r2SCAN meta-GGA predicts that an O atom (neighbours In at 2.11 Å (which has 5 O), Ga at 2.14 Å (5 O), In at 2.18 Å (6 O), In at 2.19 Å (5 O)) in amorphous indium gallium oxide with an atomic In:Ga ratio of 1:2 (quenched sample no. 5, free of defects) (remark: not checked against measurements; a learned potential made the glass) has an initial-state O 1s binding-energy shift (relative to its element's mean in the defect-free film) of 0.22 eV.
r2SCAN meta-GGA predicts that an O atom (bonded to 2 Ga and 1 Zn; to 2 Ga and 2 Zn without the defect; 3.95 Å from the defect) at interstitial H (charge +1; as a hydroxyl; nearest metals Zn at 2.5 Å, Zn at 2.6 Å, Ga at 3.3 Å, Zn at 3.4 Å and In at 3.4 Å) in low-density a-InGaZnO4 (ρ = 5.24 g/cm³) (remark: not checked against measurements; a learned potential made the glass; includes a lasting rearrangement of the glass; without the cell's charged background, about 0.2 eV higher per unit of positive charge; with the core hole its sign may differ) has an initial-state O 1s binding-energy shift (relative to its element's mean in the defect-free film) of -0.70 eV and an initial-state O 1s binding-energy shift (relative to the same atom without the defect) of -0.33 eV.
r2SCAN meta-GGA gives an O atom (neighbours Ga at 1.86 Å (which has 5 O), In at 2.07 Å (4 O), In at 2.16 Å (5 O); 2.78 Å from the defect) at an O vacancy (charge 0; the missing O was bonded to 3 In and 1 Ga; nearest metals Ga at 1.6 Å, In at 2.1 Å, In at 2.3 Å, In at 2.6 Å and In at 3.2 Å) in amorphous indium gallium oxide with an atomic In:Ga ratio of 1:1 (remark: not checked against measurements; a learned potential made the glass; with the core hole its sign may differ) an initial-state O 1s binding-energy shift (relative to its element's mean in the defect-free film) of -0.07 eV and an initial-state O 1s binding-energy shift (relative to the same atom without the defect) of 0.20 eV.
r2SCAN meta-GGA predicts that an O atom (bonded to 1 Ga and 2 Zn; 2.67 Å from the defect) at interstitial H (charge -1; as H on metal; nearest metals Zn at 1.6 Å, Zn at 1.7 Å, Ga at 2.5 Å, Zn at 2.9 Å and Zn at 2.9 Å) in amorphous gallium zinc oxide with an atomic Ga:Zn ratio of 1:2 (remark: not checked against measurements; a learned potential made the glass; usually not the lowest form at this charge; includes a lasting rearrangement of the glass; without the cell's charged background, about 0.2 eV higher per unit of positive charge; with the core hole its sign may differ) has an initial-state O 1s binding-energy shift (relative to its element's mean in the defect-free film) of -0.24 eV and an initial-state O 1s binding-energy shift (relative to the same atom without the defect) of -0.07 eV.
r2SCAN meta-GGA predicts that an O atom (bonded to 1 Ga and 3 Zn; 3.50 Å from the defect) at an O vacancy (charge +2; the missing O was bonded to 4 Zn; nearest metals Zn at 2.4 Å, Zn at 2.8 Å, Zn at 3.0 Å, Zn at 3.1 Å and Ga at 3.6 Å) in amorphous In-Ga-Zn oxide (In:Ga:Zn = 1:3:6) (remark: not checked against measurements; a learned potential made the glass; includes a lasting rearrangement of the glass; without the cell's charged background, about 0.2 eV higher per unit of positive charge; with the core hole its sign may differ) has an initial-state O 1s binding-energy shift (relative to its element's mean in the defect-free film) of 0.91 eV and an initial-state O 1s binding-energy shift (relative to the same atom without the defect) of 0.48 eV.
r2SCAN meta-GGA gives an O atom (bonded to 2 Ga and 1 Zn; to 1 In, 2 Ga and 1 Zn without the defect; 3.04 Å from the defect) at interstitial H (charge -1; as a hydroxyl; nearest metals Ga at 2.4 Å, In at 2.8 Å, In at 3.0 Å, In at 3.2 Å and Ga at 3.2 Å) in amorphous In-Ga-Zn oxide (In:Ga:Zn = 3:2:1) (remark: not checked against measurements; a learned potential made the glass; it may ionize in a larger cell; metals trap two of the electrons, and in HSE06 such forms are almost never as stable as charge +1; includes a lasting rearrangement of the glass; without the cell's charged background, about 0.2 eV higher per unit of positive charge; with the core hole its sign may differ) an initial-state O 1s binding-energy shift (relative to its element's mean in the defect-free film) of 0.33 eV and an initial-state O 1s binding-energy shift (relative to the same atom without the defect) of -0.10 eV.
r2SCAN meta-GGA predicts that an O atom (bonded to 2 In and 1 Ga; 3.85 Å from the defect) at an O vacancy holding one H (charge -1; as H on metal; the missing O was bonded to 1 Ga and 2 Zn; nearest metals Zn at 1.6 Å, Ga at 1.6 Å, Zn at 2.6 Å, Zn at 2.7 Å and Zn at 3.4 Å) in amorphous In-Ga-Zn oxide (In:Ga:Zn = 2:1:1) (remark: not checked against measurements; a learned potential made the glass; it may ionize in a larger cell; metals trap two of the electrons, and in HSE06 such forms are almost never as stable as charge +1; without the cell's charged background, about 0.2 eV higher per unit of positive charge; with the core hole its sign may differ) has an initial-state O 1s binding-energy shift (relative to its element's mean in the defect-free film) of -0.18 eV and an initial-state O 1s binding-energy shift (relative to the same atom without the defect) of -0.15 eV.
r2SCAN meta-GGA predicts that an O atom (bonded to 2 In and 1 Ga; 3.01 Å from the defect) at interstitial H (charge -1; as H on metal; nearest metals Ga at 1.6 Å, Zn at 2.2 Å, Zn at 2.6 Å, Ga at 3.1 Å and Ga at 3.2 Å) in amorphous In-Ga-Zn oxide (In:Ga:Zn = 1:2:1) (remark: not checked against measurements; a learned potential made the glass; usually not the lowest form at this charge; includes a lasting rearrangement of the glass; without the cell's charged background, about 0.2 eV higher per unit of positive charge; with the core hole its sign may differ) has an initial-state O 1s binding-energy shift (relative to its element's mean in the defect-free film) of -0.32 eV and an initial-state O 1s binding-energy shift (relative to the same atom without the defect) of 0.17 eV.
r2SCAN meta-GGA gives an O atom (bonded to 1 In and 2 Ga; 3.67 Å from the defect) at an O vacancy holding two H (charge +2; as one H on metal and a hydroxyl; the missing O was bonded to 3 Ga; nearest metals Ga at 1.9 Å, Ga at 2.2 Å, Ga at 2.3 Å, In at 3.5 Å and Ga at 3.7 Å) in amorphous In-Ga oxide (In:Ga = 1:5) (remark: not checked against measurements; a learned potential made the glass; without the cell's charged background, about 0.2 eV higher per unit of positive charge; with the core hole its sign may differ) an initial-state O 1s binding-energy shift (relative to its element's mean in the defect-free film) of -0.02 eV and an initial-state O 1s binding-energy shift (relative to the same atom without the defect) of 0.03 eV.
r2SCAN meta-GGA predicts that an O atom (bonded to 2 In and 1 Ga; 3.80 Å from the defect) at interstitial H (charge +1; as a hydroxyl; nearest metals Ga at 2.3 Å, Ga at 2.6 Å, In at 2.7 Å, Zn at 3.0 Å and Ga at 3.2 Å) in a-InGaZnO (In:Ga:Zn = 1:4:1) (remark: not checked against measurements; a learned potential made the glass; without the cell's charged background, about 0.2 eV higher per unit of positive charge; with the core hole its sign may differ) has an initial-state O 1s binding-energy shift (relative to its element's mean in the defect-free film) of -0.10 eV and an initial-state O 1s binding-energy shift (relative to the same atom without the defect) of 0.20 eV.
r2SCAN meta-GGA gives an O atom (neighbours Ga at 1.88 Å (which has 5 O), Ga at 1.98 Å (6 O), In at 2.18 Å (5 O), In at 2.50 Å (4 O); 2.75 Å from the defect) at an O vacancy (charge 0; the missing O was bonded to 4 In; nearest metals In at 1.6 Å, In at 2.2 Å, In at 2.2 Å, In at 2.6 Å and In at 3.6 Å) in amorphous indium gallium oxide with an atomic In:Ga ratio of 2:1 (remark: not checked against measurements; a learned potential made the glass; with the core hole its sign may differ) an initial-state O 1s binding-energy shift (relative to its element's mean in the defect-free film) of -0.03 eV and an initial-state O 1s binding-energy shift (relative to the same atom without the defect) of 0.55 eV.
r2SCAN meta-GGA predicts that an O atom (bonded to 2 In and 2 Zn; 2.73 Å from the defect) at an O vacancy (charge +2; the missing O was bonded to 4 In; nearest metals In at 2.3 Å, In at 2.7 Å, In at 2.7 Å, In at 2.9 Å and In at 3.5 Å) in amorphous indium zinc oxide with an atomic In:Zn ratio of 5:1 (remark: not checked against measurements; a learned potential made the glass; includes a lasting rearrangement of the glass; without the cell's charged background, about 0.2 eV higher per unit of positive charge; with the core hole its sign may differ) has an initial-state O 1s binding-energy shift (relative to its element's mean in the defect-free film) of 0.13 eV and an initial-state O 1s binding-energy shift (relative to the same atom without the defect) of 0.19 eV.
r2SCAN meta-GGA gives an O atom (bonded to 1 Ga and 2 Zn; 3.14 Å from the defect) (the higher in shift of 2 such) at an O vacancy (charge 0; the missing O was bonded to 1 Ga and 3 Zn; nearest metals Ga at 1.4 Å, Zn at 1.7 Å, Zn at 1.7 Å, Zn at 2.3 Å and Zn at 3.3 Å) in a-InGaZnO (In:Ga:Zn = 1:1:2) (remark: not checked against measurements; a learned potential made the glass; with the core hole its sign may differ) an initial-state O 1s binding-energy shift (relative to its element's mean in the defect-free film) of -0.04 eV and an initial-state O 1s binding-energy shift (relative to the same atom without the defect) of 0.03 eV.
r2SCAN meta-GGA gives an O atom (bonded to 3 Ga; 3.75 Å from the defect) at interstitial H (charge +1; as a hydroxyl; nearest metals Ga at 2.3 Å, Ga at 2.3 Å, Ga at 2.5 Å, Ga at 3.3 Å and Ga at 3.3 Å) in amorphous gallium zinc oxide with an atomic Ga:Zn ratio of 5:1 (remark: not checked against measurements; a learned potential made the glass; without the cell's charged background, about 0.2 eV higher per unit of positive charge; with the core hole its sign may differ) an initial-state O 1s binding-energy shift (relative to its element's mean in the defect-free film) of -0.25 eV and an initial-state O 1s binding-energy shift (relative to the same atom without the defect) of 0.27 eV.
r2SCAN meta-GGA gives an O atom (bonded to 2 In, 1 Ga and 1 Zn; to 1 In, 1 Ga and 1 Zn without the defect; 3.36 Å from the defect) at an O vacancy (charge +2; the missing O was bonded to 2 Ga and 2 Zn; nearest metals Ga at 1.9 Å, Zn at 2.4 Å, Ga at 2.4 Å, Zn at 2.5 Å and Zn at 3.6 Å) in a-InGaZnO (In:Ga:Zn = 2:1:3) (remark: not checked against measurements; a learned potential made the glass; includes a lasting rearrangement of the glass; without the cell's charged background, about 0.2 eV higher per unit of positive charge; with the core hole its sign may differ) an initial-state O 1s binding-energy shift (relative to its element's mean in the defect-free film) of 0.05 eV and an initial-state O 1s binding-energy shift (relative to the same atom without the defect) of -0.01 eV.
r2SCAN meta-GGA predicts that an O atom (bonded to 1 In, 1 Ga and 1 Zn; 2.69 Å from the defect) at interstitial H (charge -1; as a hydroxyl; nearest metals Zn at 2.4 Å, In at 2.5 Å, In at 2.5 Å, Ga at 2.7 Å and Ga at 2.7 Å) in a-InGaZnO (In:Ga:Zn = 2:3:1) (remark: not checked against measurements; a learned potential made the glass; metals trap two of the electrons, and in HSE06 such forms are almost never as stable as charge +1; without the cell's charged background, about 0.2 eV higher per unit of positive charge; with the core hole its sign may differ) has an initial-state O 1s binding-energy shift (relative to its element's mean in the defect-free film) of -0.50 eV and an initial-state O 1s binding-energy shift (relative to the same atom without the defect) of -0.05 eV.
r2SCAN meta-GGA predicts that an O atom (bonded to 4 In; 2.59 Å from the defect) at an O vacancy holding two H (charge 0; as two H on metals; the missing O was bonded to 4 In; nearest metals In at 2.1 Å, In at 2.2 Å, In at 2.4 Å, In at 2.9 Å and In at 3.9 Å) in In2O3 with an amorphous structure (remark: not checked against measurements; a learned potential made the glass; with the core hole its sign may differ) has an initial-state O 1s binding-energy shift (relative to its element's mean in the defect-free film) of -0.12 eV and an initial-state O 1s binding-energy shift (relative to the same atom without the defect) of -0.30 eV.
r2SCAN meta-GGA gives an O atom (bonded to 5 In; 2.71 Å from the defect) at interstitial H (charge -1; as H on metal; nearest metals Ga at 1.6 Å, In at 2.0 Å, In at 3.1 Å, In at 3.3 Å and In at 3.4 Å) in a-InGaZnO (In:Ga:Zn = 4:1:1) (remark: not checked against measurements; a learned potential made the glass; usually not the lowest form at this charge; includes a lasting rearrangement of the glass; without the cell's charged background, about 0.2 eV higher per unit of positive charge; with the core hole its sign may differ) an initial-state O 1s binding-energy shift (relative to its element's mean in the defect-free film) of 0.25 eV and an initial-state O 1s binding-energy shift (relative to the same atom without the defect) of 0.11 eV.
r2SCAN meta-GGA gives an O atom (bonded to 3 Ga; 3.64 Å from the defect) at an O vacancy (charge +2; the missing O was bonded to 2 Ga and 2 Zn; nearest metals Ga at 2.1 Å, Ga at 2.3 Å, Zn at 2.4 Å, Zn at 2.7 Å and Ga at 3.6 Å) in amorphous gallium zinc oxide with an atomic Ga:Zn ratio of 2:1 (remark: not checked against measurements; a learned potential made the glass; without the cell's charged background, about 0.2 eV higher per unit of positive charge; with the core hole its sign may differ) an initial-state O 1s binding-energy shift (relative to its element's mean in the defect-free film) of 0.19 eV and an initial-state O 1s binding-energy shift (relative to the same atom without the defect) of -0.22 eV.
r2SCAN meta-GGA predicts that an O atom (bonded to 1 In and 2 Ga; 3.41 Å from the defect) at interstitial H (charge -1; as H on metal; nearest metals Zn at 1.6 Å, Zn at 1.8 Å, Zn at 3.0 Å, Zn at 3.6 Å and Ga at 3.7 Å) in a-InGaZnO (In:Ga:Zn = 3:1:2) (remark: not checked against measurements; a learned potential made the glass; usually not the lowest form at this charge; includes a lasting rearrangement of the glass; without the cell's charged background, about 0.2 eV higher per unit of positive charge; with the core hole its sign may differ) has an initial-state O 1s binding-energy shift (relative to its element's mean in the defect-free film) of 0.12 eV and an initial-state O 1s binding-energy shift (relative to the same atom without the defect) of 0.00 eV.
r2SCAN meta-GGA predicts that an O atom (bonded to 4 Zn; 3.89 Å from the defect) at interstitial H (charge -1; as a hydroxyl; nearest metals Ga at 2.4 Å, Zn at 2.6 Å, Zn at 2.7 Å, Zn at 2.8 Å and Zn at 2.8 Å) in amorphous gallium zinc oxide with an atomic Ga:Zn ratio of 1:5 (remark: not checked against measurements; a learned potential made the glass; metals trap two of the electrons, and in HSE06 such forms are almost never as stable as charge +1; includes a lasting rearrangement of the glass; without the cell's charged background, about 0.2 eV higher per unit of positive charge; with the core hole its sign may differ) has an initial-state O 1s binding-energy shift (relative to its element's mean in the defect-free film) of 0.15 eV and an initial-state O 1s binding-energy shift (relative to the same atom without the defect) of -0.14 eV.
r2SCAN meta-GGA predicts that an O atom (bonded to 4 In; 3.35 Å from the defect) at an O vacancy (charge +2; the missing O was bonded to 2 In and 1 Ga; nearest metals Ga at 2.1 Å, In at 2.5 Å, In at 2.7 Å, In at 3.1 Å and In at 3.2 Å) in amorphous indium gallium oxide with an atomic In:Ga ratio of 3:1 (remark: not checked against measurements; a learned potential made the glass; without the cell's charged background, about 0.2 eV higher per unit of positive charge; with the core hole its sign may differ) has an initial-state O 1s binding-energy shift (relative to its element's mean in the defect-free film) of 0.19 eV and an initial-state O 1s binding-energy shift (relative to the same atom without the defect) of -0.05 eV.
r2SCAN meta-GGA predicts that an O atom (bonded to 1 In and 3 Zn; 2.87 Å from the defect) at an O vacancy with one H 2.2 Å away (charge -1; as H on metal; the missing O was bonded to 4 Zn; the metals nearest to the vacant site are Zn at 1.6 Å, Zn at 1.6 Å, Zn at 1.9 Å, Zn at 2.3 Å and Zn at 3.4 Å) in amorphous indium zinc oxide with an atomic In:Zn ratio of 1:5 (remark: not checked against measurements; a learned potential made the glass; it may ionize in a larger cell; metals trap two of the electrons, and in HSE06 such forms are almost never as stable as charge +1; without the cell's charged background, about 0.2 eV higher per unit of positive charge; with the core hole its sign may differ) has an initial-state O 1s binding-energy shift (relative to its element's mean in the defect-free film) of -0.30 eV and an initial-state O 1s binding-energy shift (relative to the same atom without the defect) of 0.12 eV.
r2SCAN meta-GGA predicts that an O atom (bonded to 2 In and 1 Ga; 3.68 Å from the defect) at an O vacancy with one H 3.6 Å away (charge -1; as H on metal; the missing O was bonded to 3 In; the metals nearest to the vacant site are Ga at 1.7 Å, In at 1.7 Å, In at 2.3 Å, In at 3.1 Å and In at 3.1 Å) in a-InGaZnO (In:Ga:Zn = 3:1:1) (remark: not checked against measurements; a learned potential made the glass; it may ionize in a larger cell; metals trap two of the electrons, and in HSE06 such forms are almost never as stable as charge +1; without the cell's charged background, about 0.2 eV higher per unit of positive charge; with the core hole its sign may differ) has an initial-state O 1s binding-energy shift (relative to its element's mean in the defect-free film) of -0.19 eV and an initial-state O 1s binding-energy shift (relative to the same atom without the defect) of -0.06 eV.